ZnO, S–Cu defect pair (SO–CuZn), charge 0, spin 1/2, about Cs symmetry, nucleus: Zn with 3 O at 1.96 Å and 1 S at 2.25 Å, 3.66 Å from the atom with the most spin, mean of 2 alike
functional: PBEsol on HSE06 geometries
CQ(⁶⁷Zn): 8.73 MHz
local spin population from Voronoi analysis: 0.006 electrons